First-principles data

N3Nb2Sc (R-3m, No. 166) was studied in DFT (r2SCAN), where its E_f equals -1.7 eV per atom.